Simulation summary

compound  symmetry  case  method  defect capture barrier E_b (classical) [eV]  E_peak of the acceptor emission [eV]  defect formation energy E_f (E_F at midgap, most favorable chemical potentials) [eV]
RbYSe₂  R3̄m  arsenic at the selenium position  the study of a defect (r2SCAN+rVV10, against HSE06's band edges, with one trapped carrier's self-interaction removed)  0.76  1.16  0.92